First-principles data

When a Zn atom (bonded to 4 O at 1.87 to 2.35 Å) in amorphous InGaZnO_x (In/Ga/Zn molar ratio 4/2/3) (defect-free, melt-quenched sample 6) is calculated with r2SCAN with semicore states (remark: such values missed their lab check; a learned potential made the glass; the sign means little, as η is near 1), the QCC C_Q for Zn-67 is -35.2 MHz.
We ran r2SCAN+rVV10//rev-vdW-DF2 on the (010) surface of ScSi [Cmcm] (outer planes as cut: Sc/Si/Si/Sc at depths of 0.0/0.6/2.2/2.7 Å, axes: 4.0 × 9.9 × 3.7 Å) (remark: not checked against measurements) and found that its surface formation energy is 1.39 J/m^2.
When the gas-phase dissociative ionization e⁻ + LaMe2(OH) → LaMe(OH)⁺ + CH3 + 2 e⁻ is calculated with PBE0-D3(BJ)//ωB97X-D3(BJ) (remark: not checked against measurements), the thermochemical threshold at 0 K is 7.64 eV.
We ran transition-state theory on r2SCAN+rVV10 on bis(ethylcyclopentadienyl)ruthenium adsorbed on a full inhibitor layer of acetic acid (bound by AcOH + OH* → C2H3O2* + H2O; 0.7 per nm²) on methylated amorphous SiO2 (a model of SiOCH), with 2.8 Si-CH3 and 1.4 OH per nm² (1.45 nm² cell, gas at 10 Pa) (remark: not checked against measurements; one patch of a glass that a learned potential made; the slab may have a lower form; with estimated vibrations) and found that its log10 of the equilibrium fractional coverage by the intact molecule at 250 °C, ignoring reactions is -8.6.
We ran optB88-vdW//rev-vdW-DF2 on SiF3I adsorbed on Ni/Si-terminated NiSi(111) (remark: the same calculation in rev-vdW-DF2 missed its lab check on binding energies) and found that its ΔG_ads (harmonic approximation, 200 °C, 10 Pa) is 0.75 eV, its ΔG_ads (harmonic approximation, 300 °C, 10 Pa) is 0.99 eV and its ΔG_ads (harmonic approximation, 400 °C, 10 Pa) is 1.22 eV.
When interstitial H in loosely packed, low-density amorphous InGaZnO₄ (5.53 g/cm³) (O of the OH group coordinated to 1 Ga + 2 Zn, avg. of 5 sites, ε_F at CBM, vs. 1/2 H₂) is calculated with HSE (remark: a learned potential made the glass; not checked against measurements), the defect formation energy E^f[X^q] for q = +1 is -0.41 eV.
We ran rev-vdW-DF2 on the reaction Ni(acac)2* → Ni(acac)* + acac* on Al/Ni-terminated NiAl(110) (acac: acetylacetonate) (remark: this method puts whole depositions too far uphill) and found that its reaction energy for separately adsorbed reactants and products is -0.66 eV.
We ran RPBE ΔSCF on r2SCAN+rVV10 geometries on a C atom (bonded to H, 2 C and Hf; one of 5 alike) of intact adsorbed HfCp(NMe2)3 on clean (110) surface of tungsten (coverage = 0.88/nm2) (remark: not checked against measurements; the hole is probably overscreened in this small cell; a charge-transfer final state, so the main line may lie higher) and found that its core-level C 1s binding-energy shift (relative to C bonded to H, 2 C and Hf in gaseous HfCp(NMe2)3, after adding the adsorbate-free surface's work function) is -0.03 eV.
When an I atom (bonded to Ti) of intact adsorbed TiI4 on Ru(0001)-(2×2) with 0.25 ML of O in hcp sites (coverage = 0.99/nm2) is calculated with r2SCAN+rVV10 (remark: partly dissociated, with a bond stretched by over 18%; at best metastable, as a reacted form is lower; a bond of the surface opens), the bond length d(I-Ti) is 2.64 Å and the height above the topmost non-hydrogen atom of the adsorbate-free surface is 3.8 Å.
We ran optB88-vdW//rev-vdW-DF2 on CHCHCHCC adsorbed on the Al-terminated θ-CuAl₂(001) surface (remark: the same calculation in rev-vdW-DF2 missed its lab check) and found that its formation energy relative to CH₄(g) and H₂(g) is 6.08 eV.
When a Co interstitial defect (Coᵢ) in diamond cubic Si [Fd3̄m] (total magnetization (μB): 2 for q = +1, 1 for q = 0) is calculated with r²SCAN (remark: the spin is unsure; such barriers missed their lab check, and real ones can be far lower), the electron capture barrier from Marcus theory (initial charge state +1) is 0.23 eV, the classical hole-capture energy barrier from the crossing of the configuration-coordinate curves, initial charge 0 is 1.91 eV and the Marcus activation energy for hole capture by the defect in charge state 0 is 1.73 eV.
When the reaction Rh(C2H4)2(Cp)* + O* → Rh(cyclo[CCHCHCHCH])(C2H4)2* + OH* on Rh(111) is calculated with RPBE//rev-vdW-DF2 (remark: this method puts whole depositions too far uphill), the reaction energy for separately adsorbed reactants and products is -0.62 eV.
We ran r2SCAN on HSE06 geometries on a vacancy on the O sublattice (V_O) in α-Al₂O₃ (q = -1, S = 1/2, approximately C1 symmetry) (remark: this charge is never the stable one) and found that its total aluminum spin population is 0.70 electrons and its total oxygen spin population is 0.30 electrons.
When the gas-phase dissociation CF2BrI → CFBrI + F is calculated with ωB97M-V//ωB97X-D3(BJ) (remark: not checked against measurements), the ΔE_diss(0 K) is 4.84 eV.
We ran ωB97M-V//ωB97X-D3(BJ) on dissociative electron attachment to gas-phase RuO₂(OH) yielding RuO(OH)⁻ + O (remark: not checked against measurements; a ground state's spin is unsure) and found that its thermochemical threshold at 0 K is 2.82 eV.
When silicon dangling bond with two Si neighbors and one O neighbor, near the interface of an Al₂O₃/SiO₂ bilayer on Si(001) (depth 0.6 Å in the Si, upper (001) face against SiO₂, interface 1) is calculated with HISS (remark: one site in one model; the same calculation in HSE06 failed its lab check), the energy of the +1/0 charge transition level above the valence-band maximum of silicon is 0.32 eV.